Relaxed structures from a DFT study of CH2CCHC adsorbed on Al-terminated Ni2Al3(10-11)

They can include metastable forms and reference structures, such as a clean host or a free molecule. Learned potentials proposed many of the starting structures, and made any amorphous part.

A slab (Al60C4H3Ni30), relaxed in rev-vdW-DF2 with the first 50 atoms held:
97
Lattice="11.7163 0 0 -5.5533 10.3166 0 0 0 25" pbc="T T F"
Al 5.361 1.13 6
Al 1.908 3.193 6
Al -1.546 5.256 6
Al 6.716 7.32 6
Al 3.262 9.383 6
Al 2.685 0.572 6.107
Al 8.154 1.882 6.054
Al -0.769 2.635 6.107
Al 4.7 3.946 6.054
Al 7.493 4.698 6.107
Al 1.246 6.009 6.054
Al 4.039 6.762 6.107
Al -2.208 8.072 6.054
Al 0.585 8.825 6.107
Al 6.055 10.136 6.054
Ni 9.837 0.777 7.418
Ni 6.383 2.841 7.418
Ni 2.929 4.904 7.418
Ni -0.524 6.967 7.418
Ni -3.978 9.031 7.418
Ni 7.162 0.221 7.528
Ni 3.708 2.284 7.528
Ni 0.254 4.348 7.528
Ni -3.2 6.411 7.528
Ni 5.063 8.474 7.528
Al 2.598 0.427 8.839
Al -0.856 2.49 8.839
Al 7.407 4.553 8.839
Al 3.953 6.617 8.839
Al 0.499 8.68 8.839
Al 5.391 1.179 8.892
Al 8.184 1.932 8.946
Al 1.937 3.243 8.892
Al 4.73 3.995 8.946
Al -1.517 5.306 8.892
Al 1.276 6.059 8.946
Al 6.746 7.369 8.892
Al -2.178 8.122 8.946
Al 3.292 9.433 8.892
Al 6.085 10.185 8.946
Ni 7.074 0.074 10.257
Ni 3.62 2.138 10.257
Ni 0.166 4.201 10.257
Ni -3.287 6.264 10.257
Ni 4.975 8.328 10.257
Ni 0.945 1.582 10.366
Ni 9.207 3.645 10.366
Ni 5.753 5.708 10.366
Ni 2.299 7.771 10.366
Ni -1.155 9.835 10.366
Al 8.111 1.797 11.634
Al 4.657 3.865 11.644
Al -2.254 7.992 11.646
Al 2.603 0.421 11.683
Al -0.84 2.536 11.736
Al 1.978 3.287 11.744
Al 7.408 4.569 11.699
Al 1.186 5.917 11.682
Al 3.986 6.66 11.735
Al 0.508 8.692 11.696
Al 3.302 9.483 11.745
Al 5.994 10.015 11.709
Al 5.415 1.22 11.777
Al -1.507 5.346 11.809
Al 6.79 7.406 11.767
Ni 0.841 1.43 13.094
Ni 9.923 0.811 13.228
Ni 9.061 3.472 13.18
Ni 2.988 4.997 13.22
Ni 5.667 5.532 13.193
Ni 2.217 7.598 13.212
Ni -1.257 9.656 13.186
Ni 6.419 2.938 13.286
Ni -0.462 7.073 13.257
Ni -3.939 9.144 13.309
Al 2.734 0.713 14.396
Al 7.997 1.543 14.369
Al 1.724 3.261 14.421
Al 4.468 3.671 14.421
Al 7.59 4.849 14.435
Al -2.381 7.768 14.423
Al 0.685 8.945 14.43
Al 3.479 9.293 14.422
Al 5.344 1.128 14.485
Al -0.911 2.623 14.526
Al -1.425 5.21 14.543
Al 4.046 6.699 14.549
Al 6.591 7.419 14.452
Al 1.176 5.896 14.568
Al 6.147 10.225 14.835
C 0.241 4.377 15.408
C -0.138 2.124 16.28
C 0.565 3.319 16.434
C 0.013 0.768 16.768
H 10.787 0.334 17.145
H 1.29 3.517 17.243
H 0.841 0.541 17.459

A slab (Al60C4H3Ni30), relaxed in rev-vdW-DF2 with the first 50 atoms held:
97
Lattice="11.7163 0 0 -5.5533 10.3166 0 0 0 25" pbc="T T F"
Al 5.361 1.13 6
Al 1.908 3.193 6
Al -1.546 5.256 6
Al 6.716 7.32 6
Al 3.262 9.383 6
Al 2.685 0.572 6.107
Al 8.154 1.882 6.054
Al -0.769 2.635 6.107
Al 4.7 3.946 6.054
Al 7.493 4.698 6.107
Al 1.246 6.009 6.054
Al 4.039 6.762 6.107
Al -2.208 8.072 6.054
Al 0.585 8.825 6.107
Al 6.055 10.136 6.054
Ni 9.837 0.777 7.418
Ni 6.383 2.841 7.418
Ni 2.929 4.904 7.418
Ni -0.524 6.967 7.418
Ni -3.978 9.031 7.418
Ni 7.162 0.221 7.528
Ni 3.708 2.284 7.528
Ni 0.254 4.348 7.528
Ni -3.2 6.411 7.528
Ni 5.063 8.474 7.528
Al 2.598 0.427 8.839
Al -0.856 2.49 8.839
Al 7.407 4.553 8.839
Al 3.953 6.617 8.839
Al 0.499 8.68 8.839
Al 5.391 1.179 8.892
Al 8.184 1.932 8.946
Al 1.937 3.243 8.892
Al 4.73 3.995 8.946
Al -1.517 5.306 8.892
Al 1.276 6.059 8.946
Al 6.746 7.369 8.892
Al -2.178 8.122 8.946
Al 3.292 9.433 8.892
Al 6.085 10.185 8.946
Ni 7.074 0.074 10.257
Ni 3.62 2.138 10.257
Ni 0.166 4.201 10.257
Ni -3.287 6.264 10.257
Ni 4.975 8.328 10.257
Ni 0.945 1.582 10.366
Ni 9.207 3.645 10.366
Ni 5.753 5.708 10.366
Ni 2.299 7.771 10.366
Ni -1.155 9.835 10.366
Al 8.102 1.803 11.648
Al 1.207 5.929 11.644
Al -2.26 7.984 11.633
Al 6.006 10.049 11.631
Al 5.436 1.228 11.744
Al -0.847 2.501 11.704
Al 4.633 3.845 11.705
Al 7.42 4.555 11.697
Al 3.952 6.637 11.7
Al 0.512 8.695 11.71
Al 2.632 0.49 11.762
Al 1.949 3.303 11.761
Al -1.492 5.343 11.772
Al 6.764 7.402 11.759
Al 3.317 9.471 11.775
Ni 0.846 1.373 13.185
Ni 9.127 3.448 13.203
Ni 5.672 5.562 13.155
Ni 2.165 7.606 13.22
Ni -3.953 9.064 13.246
Ni -1.284 9.645 13.168
Ni 9.86 0.885 13.284
Ni 6.392 2.954 13.257
Ni 3.027 4.99 13.277
Ni -0.44 7.026 13.274
Al 5.183 1.215 14.424
Al 7.907 1.638 14.424
Al 2.139 3.054 14.421
Al 7.568 4.747 14.443
Al 1.122 5.645 14.412
Al 4.083 6.887 14.432
Al -2.348 7.766 14.405
Al 5.844 9.83 14.389
Al -0.625 2.717 14.452
Al -1.517 5.215 14.477
Al 6.717 7.277 14.478
Al 0.574 8.957 14.469
Al 3.197 9.406 14.485
Al 2.574 0.37 14.603
Al 4.725 4.012 14.717
C 3.439 1.85 15.516
C 4.227 2.201 16.63
C 4.846 3.511 16.645
H 4.365 1.51 17.481
C 5.43 4.051 17.74
H 5.884 5.045 17.72
H 5.46 3.525 18.703

A slab (Al60C4H3Ni30), relaxed in rev-vdW-DF2 with the first 50 atoms held:
97
Lattice="11.7163 0 0 -5.5533 10.3166 0 0 0 25" pbc="T T F"
Al 5.361 1.13 6
Al 1.908 3.193 6
Al -1.546 5.256 6
Al 6.716 7.32 6
Al 3.262 9.383 6
Al 2.685 0.572 6.107
Al 8.154 1.882 6.054
Al -0.769 2.635 6.107
Al 4.7 3.946 6.054
Al 7.493 4.698 6.107
Al 1.246 6.009 6.054
Al 4.039 6.762 6.107
Al -2.208 8.072 6.054
Al 0.585 8.825 6.107
Al 6.055 10.136 6.054
Ni 9.837 0.777 7.418
Ni 6.383 2.841 7.418
Ni 2.929 4.904 7.418
Ni -0.524 6.967 7.418
Ni -3.978 9.031 7.418
Ni 7.162 0.221 7.528
Ni 3.708 2.284 7.528
Ni 0.254 4.348 7.528
Ni -3.2 6.411 7.528
Ni 5.063 8.474 7.528
Al 2.598 0.427 8.839
Al -0.856 2.49 8.839
Al 7.407 4.553 8.839
Al 3.953 6.617 8.839
Al 0.499 8.68 8.839
Al 5.391 1.179 8.892
Al 8.184 1.932 8.946
Al 1.937 3.243 8.892
Al 4.73 3.995 8.946
Al -1.517 5.306 8.892
Al 1.276 6.059 8.946
Al 6.746 7.369 8.892
Al -2.178 8.122 8.946
Al 3.292 9.433 8.892
Al 6.085 10.185 8.946
Ni 7.074 0.074 10.257
Ni 3.62 2.138 10.257
Ni 0.166 4.201 10.257
Ni -3.287 6.264 10.257
Ni 4.975 8.328 10.257
Ni 0.945 1.582 10.366
Ni 9.207 3.645 10.366
Ni 5.753 5.708 10.366
Ni 2.299 7.771 10.366
Ni -1.155 9.835 10.366
Al 4.64 3.858 11.639
Al 7.382 4.531 11.636
Al -2.24 7.976 11.644
Al 6.002 10.041 11.645
Al 2.622 0.428 11.696
Al 8.077 1.762 11.71
Al -0.857 2.478 11.664
Al 1.18 5.92 11.684
Al 3.945 6.647 11.695
Al 0.517 8.709 11.748
Al 5.402 1.23 11.765
Al 1.958 3.278 11.8
Al -1.5 5.333 11.839
Al 6.781 7.403 11.768
Al 3.328 9.472 11.766
Ni 0.879 1.372 13.13
Ni 9.111 3.494 13.063
Ni 5.618 5.565 13.118
Ni 3.009 5.003 13.231
Ni 2.171 7.601 13.248
Ni -1.262 9.65 13.2
Ni 9.838 0.914 13.306
Ni 6.48 2.919 13.284
Ni -0.482 7.032 13.308
Ni -3.933 9.109 13.268
Al -0.651 2.719 14.344
Al 7.524 4.858 14.294
Al 2.752 0.638 14.449
Al 5.497 1.078 14.45
Al 4.607 3.728 14.425
Al -2.395 7.75 14.411
Al 5.876 9.929 14.411
Al 2.005 3.166 14.528
Al 1.122 5.736 14.529
Al 4.062 6.856 14.462
Al 6.66 7.34 14.472
Al 3.104 9.519 14.454
Al 0.535 8.806 14.563
Al -1.563 5.166 14.656
Al 8.204 2.032 14.841
C 0.494 4.099 15.427
C -1.81 3.779 16.185
C -0.461 3.475 16.376
C 8.762 2.968 16.639
H 7.894 3.559 16.977
H -0.116 2.733 17.119
H 9.019 2.226 17.415

A slab (Al60C4H3Ni30), relaxed in rev-vdW-DF2 with the first 50 atoms held:
97
Lattice="11.7163 0 0 -5.5533 10.3166 0 0 0 25" pbc="T T F"
Al 5.361 1.13 6
Al 1.908 3.193 6
Al -1.546 5.256 6
Al 6.716 7.32 6
Al 3.262 9.383 6
Al 2.685 0.572 6.107
Al 8.154 1.882 6.054
Al -0.769 2.635 6.107
Al 4.7 3.946 6.054
Al 7.493 4.698 6.107
Al 1.246 6.009 6.054
Al 4.039 6.762 6.107
Al -2.208 8.072 6.054
Al 0.585 8.825 6.107
Al 6.055 10.136 6.054
Ni 9.837 0.777 7.418
Ni 6.383 2.841 7.418
Ni 2.929 4.904 7.418
Ni -0.524 6.967 7.418
Ni -3.978 9.031 7.418
Ni 7.162 0.221 7.528
Ni 3.708 2.284 7.528
Ni 0.254 4.348 7.528
Ni -3.2 6.411 7.528
Ni 5.063 8.474 7.528
Al 2.598 0.427 8.839
Al -0.856 2.49 8.839
Al 7.407 4.553 8.839
Al 3.953 6.617 8.839
Al 0.499 8.68 8.839
Al 5.391 1.179 8.892
Al 8.184 1.932 8.946
Al 1.937 3.243 8.892
Al 4.73 3.995 8.946
Al -1.517 5.306 8.892
Al 1.276 6.059 8.946
Al 6.746 7.369 8.892
Al -2.178 8.122 8.946
Al 3.292 9.433 8.892
Al 6.085 10.185 8.946
Ni 7.074 0.074 10.257
Ni 3.62 2.138 10.257
Ni 0.166 4.201 10.257
Ni -3.287 6.264 10.257
Ni 4.975 8.328 10.257
Ni 0.945 1.582 10.366
Ni 9.207 3.645 10.366
Ni 5.753 5.708 10.366
Ni 2.299 7.771 10.366
Ni -1.155 9.835 10.366
Al 8.105 1.815 11.632
Al 1.21 5.919 11.642
Al -2.275 8.016 11.642
Al -0.847 2.542 11.729
Al 1.963 3.299 11.737
Al 4.672 3.845 11.659
Al -1.476 5.386 11.694
Al 3.987 6.653 11.737
Al 6.792 7.428 11.72
Al 0.494 8.68 11.694
Al 5.99 10.042 11.678
Al 2.643 0.472 11.762
Al 5.432 1.196 11.778
Al 7.45 4.61 11.784
Al 3.299 9.478 11.755
Ni 0.858 1.428 13.096
Ni 9.866 0.851 13.248
Ni 2.991 4.97 13.239
Ni 5.675 5.519 13.218
Ni 2.202 7.582 13.178
Ni -3.955 9.123 13.204
Ni -1.273 9.631 13.242
Ni 6.415 2.893 13.295
Ni 9.061 3.435 13.264
Ni -0.457 7.036 13.269
Al -1.38 5.122 14.332
Al 7.904 1.444 14.389
Al 1.92 3.13 14.416
Al 1.156 5.772 14.447
Al 6.575 7.425 14.367
Al -2.38 7.753 14.384
Al 0.704 8.982 14.41
Al 3.402 9.262 14.449
Al 5.183 1.15 14.477
Al -0.727 2.619 14.496
Al 4.56 3.757 14.484
Al 4.037 6.718 14.548
Al 5.927 10.182 14.623
Al 2.562 0.464 14.676
Al 7.46 4.61 14.668
C -4.248 9.356 15.435
C -3.603 6.985 15.806
C -4.16 8.18 16.292
C 7.955 5.611 16.392
H 8.888 5.2 16.816
H 7.181 5.576 17.181
H 7.119 8.229 17.305

A slab (Al60C4H3Ni30), relaxed in rev-vdW-DF2 with the first 50 atoms held:
97
Lattice="11.7163 0 0 -5.5533 10.3166 0 0 0 25" pbc="T T F"
Al 5.361 1.13 6
Al 1.908 3.193 6
Al -1.546 5.256 6
Al 6.716 7.32 6
Al 3.262 9.383 6
Al 2.685 0.572 6.107
Al 8.154 1.882 6.054
Al -0.769 2.635 6.107
Al 4.7 3.946 6.054
Al 7.493 4.698 6.107
Al 1.246 6.009 6.054
Al 4.039 6.762 6.107
Al -2.208 8.072 6.054
Al 0.585 8.825 6.107
Al 6.055 10.136 6.054
Ni 9.837 0.777 7.418
Ni 6.383 2.841 7.418
Ni 2.929 4.904 7.418
Ni -0.524 6.967 7.418
Ni -3.978 9.031 7.418
Ni 7.162 0.221 7.528
Ni 3.708 2.284 7.528
Ni 0.254 4.348 7.528
Ni -3.2 6.411 7.528
Ni 5.063 8.474 7.528
Al 2.598 0.427 8.839
Al -0.856 2.49 8.839
Al 7.407 4.553 8.839
Al 3.953 6.617 8.839
Al 0.499 8.68 8.839
Al 5.391 1.179 8.892
Al 8.184 1.932 8.946
Al 1.937 3.243 8.892
Al 4.73 3.995 8.946
Al -1.517 5.306 8.892
Al 1.276 6.059 8.946
Al 6.746 7.369 8.892
Al -2.178 8.122 8.946
Al 3.292 9.433 8.892
Al 6.085 10.185 8.946
Ni 7.074 0.074 10.257
Ni 3.62 2.138 10.257
Ni 0.166 4.201 10.257
Ni -3.287 6.264 10.257
Ni 4.975 8.328 10.257
Ni 0.945 1.582 10.366
Ni 9.207 3.645 10.366
Ni 5.753 5.708 10.366
Ni 2.299 7.771 10.366
Ni -1.155 9.835 10.366
Al 8.101 1.797 11.628
Al 4.635 3.86 11.618
Al 6.008 10.053 11.644
Al 2.619 0.451 11.706
Al -0.844 2.514 11.697
Al 7.418 4.574 11.7
Al 1.196 5.929 11.652
Al -2.253 7.98 11.673
Al 0.519 8.684 11.72
Al 5.412 1.213 11.772
Al 1.954 3.283 11.764
Al -1.492 5.33 11.815
Al 3.972 6.681 11.762
Al 6.777 7.422 11.754
Al 3.302 9.484 11.756
Ni 5.617 5.529 13.084
Ni 9.907 0.852 13.219
Ni 0.832 1.434 13.174
Ni 9.072 3.437 13.179
Ni -3.909 9.161 13.238
Ni -1.242 9.641 13.232
Ni 6.444 2.898 13.268
Ni 2.954 4.975 13.253
Ni -0.489 7.056 13.262
Ni 2.232 7.538 13.264
Al 8.007 1.517 14.389
Al -0.773 2.715 14.45
Al 4.536 3.663 14.37
Al 7.437 4.766 14.434
Al 1.039 5.751 14.449
Al 6.749 7.364 14.413
Al 3.437 9.242 14.425
Al 2.714 0.649 14.47
Al 5.359 1.1 14.491
Al 1.873 3.188 14.469
Al -2.349 7.858 14.53
Al 0.697 8.88 14.467
Al 5.965 9.953 14.456
Al -1.633 5.259 14.558
Al 4.066 6.526 14.759
C -3.19 6.238 15.377
C 6.236 6.587 16.178
C 7.436 5.907 16.38
C 4.876 6.457 16.689
H 4.495 7.399 17.115
H 7.626 5.219 17.224
H 4.661 5.62 17.375
